crystal	case	method	remark	result
gas-phase dissociative ionization e⁻ + SH(NEtMe) → S(NEtMe)⁺ + H + 2 e⁻	-	PBE0-D3(BJ)//ωB97X-D3(BJ)	not checked against measurements	0 K thermochemical threshold energy 10.44 eV
amorphous indium gallium zinc oxide with an atomic ratio of In:Ga:Zn = 2:1:3	Zn atom (neighbours O at 1.92, 1.93, 1.99 and 2.14 Å; H at 1.88 Å; nearest metal Zn at 2.64 Å; 1.88 Å from the defect) at interstitial H (charge 0; as H on metal; nearest metals Zn at 1.6 Å, Zn at 1.7 Å, Zn at 1.9 Å, Zn at 3.2 Å and Zn at 3.2 Å)	HSE06 on r2SCAN geometries	a learned potential made the glass; the structure isn't a minimum in HSE06; this form is never the stable one in HSE06	s-channel spin population in the atom's projector augmented-wave sphere -0.005 electrons; l = 1 projected spin population in the atom's PAW augmentation sphere -0.003 electrons; d-projected spin population within the atomic PAW sphere 0.025 electrons